Computed values

a mean-field microkinetic model on RPBE//rev-vdW-DF2 (worse than guessing on published processes) gives the CoSi film grown by thermal ALD from successive Co(CH2CHCH2)(CO)3, SiCl4 and H2 exposures, in that order, on Co/Si-terminated CoSi(100) (doses: 10 Pa for 2 s then 100 Pa for 10 s then 100 Pa for 10 s, with 5 s purges) (remark: this model missed its lab check; growth from the precursor alone may be false; the model has no sink for the precursor's carbon, so any that stays limits growth; self-limited growth, off the film's composition; not yet steady) a net GPC (Co, 200 °C) of 0.27 atoms/nm² and a net GPC (Si, 200 °C) of 0.00 atoms/nm². a mean-field microkinetic model on RPBE//rev-vdW-DF2 (worse than guessing on published processes) gives thermal ALD of CoSi2 on Si-terminated CoSi2(111) using Co(acac)2 followed by SiH2Cl2 (doses: 10 Pa for 2 s then 100 Pa for 10 s, with 5 s purges, acac: acetylacetonate) (remark: this model missed its lab check; growth from the precursor alone may be false; the model has no sink for the precursor's carbon, so any that stays limits growth; saturation is unsure, as dense layers rebuild the surface; no growth of CoSi2; that may be false, as this functional puts deposition too far uphill) a net GPC (Co, 100 °C) of 0.00 atoms/nm², a net GPC (Si, 100 °C) of 0.00 atoms/nm², a net GPC (Co, 200 °C) of 0.00 atoms/nm², a net GPC (Si, 200 °C) of 0.00 atoms/nm², a net GPC (Co, 300 °C) of 0.00 atoms/nm² and a net GPC (Si, 300 °C) of 0.00 atoms/nm². a mean-field microkinetic model on optB88-vdW//rev-vdW-DF2 (worse than guessing on published processes) predicts that three-step thermal ALD of Co on the Co(0001) surface with sequential CoCl2, O2 and CH3OH exposures (doses: 10 Pa for 2 s then 100 Pa for 10 s then 100 Pa for 10 s, with 5 s purges) (remark: this model missed its lab check; growth may be false or begin too cold, as the functionals may put it too far downhill; no growth of Co, with solid Co3O4 favoured; that may be false, as this functional puts deposition too far uphill) has a net GPC (Co, 100 °C) of 0.00 atoms/nm², a net GPC (Co, 200 °C) of 0.00 atoms/nm², a net GPC (Co, 300 °C) of 0.00 atoms/nm² and a net GPC (Co, 400 °C) of 0.00 atoms/nm².